## titanium triselenide (TiSe₃) [P2₁/m, No. 11], free holes
r2SCAN+SOC results
remark: The undoped crystal's own electrons and holes change the coefficient by 10 μV/K or more up to 10¹⁹ per cm³ at 300 K, up to 10²⁰ at 600 K and up to 10²⁰ at 900 K, and the second set's often at heavier doping and lower temperature too. Those values, of which some even have their sign reversed, hang on the gap, and on giving electrons and holes the same relaxation time. r2SCAN usually makes a gap too narrow. HSE06 gives these bands a gap of 0.46 eV
thermopower at 300 K for a doping level of 1e+18 cm⁻³: -84 uV/K
thermopower at 300 K for a doping level of 1e+19 cm⁻³: 188 uV/K
thermopower at 300 K for a doping level of 1e+20 cm⁻³: 122 uV/K
thermopower at 300 K for a doping level of 1e+21 cm⁻³: 46 uV/K

## Ag₃O [P-31m, No. 162], free holes
HSE06+SOC results
thermopower at 300 K for a doping level of 1e+18 cm⁻³: -111 uV/K
thermopower at 300 K for a doping level of 1e+19 cm⁻³: -79 uV/K
thermopower at 300 K for a doping level of 1e+20 cm⁻³: 131 uV/K
thermopower at 300 K for a doping level of 1e+21 cm⁻³: 53 uV/K

## BaAlSiH [P3m1, No. 156], free holes
HSE06+SOC results
thermopower at 300 K for a doping level of 1e+18 cm⁻³: 503 uV/K
thermopower at 300 K for a doping level of 1e+19 cm⁻³: 308 uV/K
thermopower at 300 K for a doping level of 1e+20 cm⁻³: 140 uV/K
thermopower at 300 K for a doping level of 1e+21 cm⁻³: 61 uV/K

## La₂GaAlO₆ [C2/m, No. 12], free holes
HSE06+SOC results
thermopower at 300 K for a doping level of 1e+18 cm⁻³: 724 uV/K
thermopower at 300 K for a doping level of 1e+19 cm⁻³: 526 uV/K
thermopower at 300 K for a doping level of 1e+20 cm⁻³: 335 uV/K
thermopower at 300 K for a doping level of 1e+21 cm⁻³: 172 uV/K

## HgCdS2 [Pmn21], holes
r2SCAN+SOC results
remark: The undoped crystal's own electrons and holes change the coefficient by 10 μV/K or more up to 10¹⁸ per cm³ at 600 K and up to 10¹⁹ at 900 K, and the second set's often at heavier doping and lower temperature too. Those values, of which some even have their sign reversed, hang on the gap, and on giving electrons and holes the same relaxation time. r2SCAN usually makes a gap too narrow. HSE06 gives these bands a gap of 1.25 eV
thermopower at 300 K for a doping level of 1e+18 cm⁻³: 510 uV/K
thermopower at 300 K for a doping level of 1e+19 cm⁻³: 318 uV/K
thermopower at 300 K for a doping level of 1e+20 cm⁻³: 160 uV/K
thermopower at 300 K for a doping level of 1e+21 cm⁻³: 61 uV/K

## Cd₃BeTe₄ [I-42m, No. 121], free holes
r2SCAN+SOC results
thermopower at 300 K for a doping level of 1e+18 cm⁻³: 446 uV/K
thermopower at 300 K for a doping level of 1e+19 cm⁻³: 263 uV/K
thermopower at 300 K for a doping level of 1e+20 cm⁻³: 113 uV/K
thermopower at 300 K for a doping level of 1e+21 cm⁻³: 32 uV/K

## CaGaB3O7 [Cmme], electrons
r2SCAN+SOC results
thermopower at 300 K for a doping level of 1e+18 cm⁻³: -435 uV/K
thermopower at 300 K for a doping level of 1e+19 cm⁻³: -242 uV/K
thermopower at 300 K for a doping level of 1e+20 cm⁻³: -86 uV/K
thermopower at 300 K for a doping level of 1e+21 cm⁻³: -22 uV/K

## Li₂NbO₃ [C2/m, No. 12], conduction-band electrons
r2SCAN+SOC results
remark: The undoped crystal's own electrons and holes change the coefficient by 10 μV/K or more up to 10¹⁸ per cm³ at 600 K and up to 10¹⁹ at 900 K, and the second set's often at heavier doping and lower temperature too. Those values hang on the gap, and on giving electrons and holes the same relaxation time. r2SCAN usually makes a gap too narrow. HSE06 gives these bands a gap of 1.64 eV
thermopower at 300 K for a doping level of 1e+18 cm⁻³: -648 uV/K
thermopower at 300 K for a doping level of 1e+19 cm⁻³: -450 uV/K
thermopower at 300 K for a doping level of 1e+20 cm⁻³: -257 uV/K
thermopower at 300 K for a doping level of 1e+21 cm⁻³: -93 uV/K

## Ba₃Te₄O₁₁ [P-1, No. 2], conduction-band electrons
r2SCAN+SOC results
thermopower at 300 K for a doping level of 1e+18 cm⁻³: -626 uV/K
thermopower at 300 K for a doping level of 1e+19 cm⁻³: -428 uV/K
thermopower at 300 K for a doping level of 1e+20 cm⁻³: -232 uV/K
thermopower at 300 K for a doping level of 1e+21 cm⁻³: -46 uV/K

## monoclinic neodymium orthoniobate, free holes
r2SCAN+SOC results
thermopower at 300 K for a doping level of 1e+18 cm⁻³: 654 uV/K
thermopower at 300 K for a doping level of 1e+19 cm⁻³: 457 uV/K
thermopower at 300 K for a doping level of 1e+20 cm⁻³: 268 uV/K
thermopower at 300 K for a doping level of 1e+21 cm⁻³: 112 uV/K

## PbSbO2Cl [Cmcm], electrons
HSE06+SOC results
thermopower at 300 K for a doping level of 1e+18 cm⁻³: -359 uV/K
thermopower at 300 K for a doping level of 1e+19 cm⁻³: -174 uV/K
thermopower at 300 K for a doping level of 1e+20 cm⁻³: -51 uV/K

## baddeleyite-type niobium(V) oxynitride, free holes
HSE06+SOC results
thermopower at 300 K for a doping level of 1e+18 cm⁻³: 634 uV/K
thermopower at 300 K for a doping level of 1e+19 cm⁻³: 436 uV/K
thermopower at 300 K for a doping level of 1e+20 cm⁻³: 244 uV/K
thermopower at 300 K for a doping level of 1e+21 cm⁻³: 103 uV/K

## ZnHfF₆ [Fm-3m, No. 225], conduction-band electrons
r2SCAN+SOC results
thermopower at 300 K for a doping level of 1e+18 cm⁻³: -425 uV/K
thermopower at 300 K for a doping level of 1e+19 cm⁻³: -232 uV/K
thermopower at 300 K for a doping level of 1e+20 cm⁻³: -78 uV/K

## Li₃PrBi₂ [P-3m1, No. 164], conduction-band electrons
HSE06 results
thermopower at 300 K for a doping level of 1e+18 cm⁻³: -14 uV/K
thermopower at 300 K for a doping level of 1e+19 cm⁻³: -52 uV/K
thermopower at 300 K for a doping level of 1e+20 cm⁻³: -97 uV/K
thermopower at 300 K for a doping level of 1e+21 cm⁻³: -44 uV/K

## CaAl₂Sb₂O₇ [R32, No. 155], conduction-band electrons
HSE06+SOC results
thermopower at 300 K for a doping level of 1e+18 cm⁻³: -608 uV/K
thermopower at 300 K for a doping level of 1e+19 cm⁻³: -409 uV/K
thermopower at 300 K for a doping level of 1e+20 cm⁻³: -211 uV/K
thermopower at 300 K for a doping level of 1e+21 cm⁻³: -44 uV/K

## Y4MgSe7 [Cm], holes
HSE06+SOC results
thermopower at 300 K for a doping level of 1e+18 cm⁻³: 441 uV/K
thermopower at 300 K for a doping level of 1e+19 cm⁻³: 249 uV/K
thermopower at 300 K for a doping level of 1e+20 cm⁻³: 92 uV/K
thermopower at 300 K for a doping level of 1e+21 cm⁻³: 28 uV/K

## Ca2NbN3 [C2/c], electrons
r2SCAN+SOC results
thermopower at 300 K for a doping level of 1e+18 cm⁻³: -489 uV/K
thermopower at 300 K for a doping level of 1e+19 cm⁻³: -294 uV/K
thermopower at 300 K for a doping level of 1e+20 cm⁻³: -121 uV/K
thermopower at 300 K for a doping level of 1e+21 cm⁻³: -34 uV/K

## MgTiNi₂Sb₂ [I-42d, No. 122], free holes
r2SCAN+SOC results
remark: The undoped crystal's own electrons and holes change the coefficient by 10 μV/K or more up to 10¹⁹ per cm³ at 600 K and up to 10²⁰ at 900 K, and the second set's often at heavier doping and lower temperature too. Those values hang on the gap, and on giving electrons and holes the same relaxation time. HSE06 gives these bands a gap of 0.54 eV
thermopower at 300 K for a doping level of 1e+18 cm⁻³: 512 uV/K
thermopower at 300 K for a doping level of 1e+19 cm⁻³: 320 uV/K
thermopower at 300 K for a doping level of 1e+20 cm⁻³: 165 uV/K
thermopower at 300 K for a doping level of 1e+21 cm⁻³: 69 uV/K

## Ag₂PbGeS₄ [Ama2, No. 40], conduction-band electrons
r2SCAN+SOC results
remark: The undoped crystal's own electrons and holes change the coefficient by 10 μV/K or more up to 10¹⁸ per cm³ at 900 K, and the second set's often at heavier doping and lower temperature too. Those values hang on the gap, and on giving electrons and holes the same relaxation time. r2SCAN usually makes a gap too narrow. HSE06 gives these bands a gap of 1.84 eV
thermopower at 300 K for a doping level of 1e+18 cm⁻³: -554 uV/K
thermopower at 300 K for a doping level of 1e+19 cm⁻³: -359 uV/K
thermopower at 300 K for a doping level of 1e+20 cm⁻³: -186 uV/K
thermopower at 300 K for a doping level of 1e+21 cm⁻³: -56 uV/K

## hexagonal promethia, free holes
HSE06 results
thermopower at 300 K for a doping level of 1e+18 cm⁻³: 578 uV/K
thermopower at 300 K for a doping level of 1e+19 cm⁻³: 384 uV/K
thermopower at 300 K for a doping level of 1e+20 cm⁻³: 221 uV/K
thermopower at 300 K for a doping level of 1e+21 cm⁻³: 128 uV/K

## post-aragonite strontium carbonate, conduction-band electrons
r2SCAN+SOC results
thermopower at 300 K for a doping level of 1e+18 cm⁻³: -783 uV/K
thermopower at 300 K for a doping level of 1e+19 cm⁻³: -585 uV/K
thermopower at 300 K for a doping level of 1e+20 cm⁻³: -388 uV/K
thermopower at 300 K for a doping level of 1e+21 cm⁻³: -197 uV/K

## scandium orthovanadate (ScVO₄) [P2/c, No. 13], free holes
HSE06+SOC results
thermopower at 300 K for a doping level of 1e+18 cm⁻³: 617 uV/K
thermopower at 300 K for a doping level of 1e+19 cm⁻³: 420 uV/K
thermopower at 300 K for a doping level of 1e+20 cm⁻³: 229 uV/K
thermopower at 300 K for a doping level of 1e+21 cm⁻³: 72 uV/K

## ScIrSi [Pnma, No. 62], conduction-band electrons
HSE06+SOC results
thermopower at 300 K for a doping level of 1e+18 cm⁻³: 11 uV/K
thermopower at 300 K for a doping level of 1e+19 cm⁻³: 10 uV/K
thermopower at 300 K for a doping level of 1e+20 cm⁻³: 5 uV/K
thermopower at 300 K for a doping level of 1e+21 cm⁻³: -39 uV/K

## TaVO₅ [Pnma, No. 62], conduction-band electrons
r2SCAN+SOC results
thermopower at 300 K for a doping level of 1e+18 cm⁻³: -464 uV/K
thermopower at 300 K for a doping level of 1e+19 cm⁻³: -270 uV/K
thermopower at 300 K for a doping level of 1e+20 cm⁻³: -115 uV/K
thermopower at 300 K for a doping level of 1e+21 cm⁻³: -28 uV/K